With r²SCAN, we obtain for Na4H2ClBr (P2/m, #10) (under 6 GPa) (remark: without LO-TO splitting) an ω_max(Γ) of 843 cm^-1.
With r²SCAN, we obtain for Ni4Ti (I4/m, #87) a volume of 11.3 Å^3/atom.
With HSE06, we obtain for GaRh2CaSi (I4mm, #107) (under 15 GPa) a volume of 15.7 Å^3/atom.
Calculations on Mg3ZnO4 (Cmmm) (-2% biaxial strain in the (001) plane) with PBEsol yield a strain energy of 9.230 meV atom⁻¹ and a mean in-plane stress (negative in compression) of -7.803 GPa.
With BLYP, we obtain for GaZn2PtBa (I4mm, #107) an average DOS within approximately ±0.2 eV of the Fermi level of 0.597 states/eV per atom.
With HSE06, we obtain for Y2Si2O7 (yttrium pyrosilicate) (Fd-3m, #227) (remark: without LO-TO splitting) an ω_max(Γ) of 784 cm^-1.
Calculations on CuBa2 (P-3m1, #164) with SOGGA yield an average DOS within approximately ±0.2 eV of the Fermi level of 0.918 states/eV per atom and an average vF of 3.801 10⁵ m/s.
With LDA, we obtain for r-boron nitride (R3m, #160) (uniaxial strain ε = -1% along [11-20]) a strain energy of 2.434 meV atom⁻¹ and a tension-positive uniaxial stress of -8.887 GPa.
Calculations on BaAgBiSe3 (P21/m) with r²SCAN yield an a-axis lattice constant of 8.825 Å, a b lattice parameter of 4.323 Å, a length of lattice vector c of 9.528 Å, a mass density of 6.531 g/cm³, an average nearest-neighbor distance ⟨dNN⟩ of 2.889 Å and a lattice angle β of the conventional cell of 104.8 °.
Calculations on HgCd2Mg3Te6 (P3m1, #156) with TASK yield a calculated bandgap of 1.43 eV.
Calculations on MoGeAs (P4/nmm, #129) with rSCAN yield a formation energy per atom of -0.04 eV/atom.
Calculations on Ce2N2Te (P-3m1) with PET-OMat-S (machine-learned potential) yield an elastic modulus C44 of 55.55 GPa, a Poisson's ratio (Hill) of 0.281, an isotropic aggregate VP of 4.620 km/s, a transverse sound velocity vt of the polycrystalline aggregate of 2.550 km/s and a θD from the mean sound velocity of 309.4 K.